Computed values

K3TaNb2O9 in Amm2, +3% biaxial strain in the (100) plane / r²SCAN / energy relative to the unstrained cell: 12.49 meV/atom / mean in-plane stress, positive in tension: 4.678 GPa
InGaN2 in P-4m2, uniaxial strain ∥ [110]: +1% / GGA-PBE / energy relative to the unstrained cell: -0.220 meV/atom / uniaxial stress, positive in tension: 1.153 GPa
Zn2SSe in P-4m2, biaxial ε∥ = +0.75%, (001) plane / PET-OMat-S (machine-learned potential) / energy relative to the unstrained cell: 0.632 meV/atom / mean in-plane stress, positive in tension: 0.619 GPa
GeSi4 in R-3m, biaxial ε∥ = -0.5%, (0001) plane / GFN1-xTB (tight binding) / energy relative to the unstrained cell: 0.609 meV/atom / mean in-plane stress, positive in tension: -0.872 GPa
8H-ZnS in P63mc, +2.4% biaxial strain in the (0001) plane, other dimensions held / PET-OMat-S (machine-learned potential) / energy relative to the unstrained cell: 11.70 meV/atom / mean in-plane stress, positive in tension: 3.645 GPa
zinc-blende GaAs in F-43m, -2% uniaxial strain along [001] / Tersoff (force field) / energy relative to the unstrained cell: 2.700 meV/atom / uniaxial stress, positive in tension: -1.882 GPa
FeTaSe4, atomically thin sheet, +3.6% uniaxial strain along the shortest lattice vector / PET-MAD-S 1.6 (machine-learned potential) / energy relative to the unstrained cell: 8.646 meV/atom / uniaxial stress, positive in tension: 2.454 N/m
HfW2TiO8 in Cmmm, uniaxial strain ∥ [001]: +1% / SevenNet-l3i5 (machine-learned potential) (remark: doubtful: it relaxed to a cell whose proportions differ from the given one's by over 8%) / energy relative to the unstrained cell: 0.862 meV/atom / uniaxial stress, positive in tension: 2.344 GPa
Ni2Al5 in I4/mmm, +2.4% axial strain along [110] at fixed cross-section / EAM (force field) / energy relative to the unstrained cell: 4.515 meV/atom / uniaxial stress, positive in tension: 4.356 GPa
Sn6SiO8 in P63mc, -2.4% biaxial strain in the (0001) plane, other dimensions held / SevenNet-l3i5 (machine-learned potential) / energy relative to the unstrained cell: 6.160 meV/atom / mean in-plane stress, positive in tension: -2.294 GPa
WMoCo6 in P-6m2, +3% uniaxial strain along [11-20], other dimensions held / GGA-PBE (remark: doubtful) / energy relative to the unstrained cell: 13.48 meV/atom
rutile germanium oxide, shear strain of +2.25% between the [110] and [001] directions / GGA-PBEsol / energy relative to the unstrained cell: 2.128 meV/atom / shear stress: 3.191 GPa